Computed values

HSE12 run on Sc6IrSb2 in P-62m, (10-10) face, d_slab = 6.6 Å finished: computed band gap E_g = 0.00 eV
HLE17 run on AgGaOS in P21/c, (001) face, d_slab = 14.6 Å finished: computed band gap E_g = 2.01 eV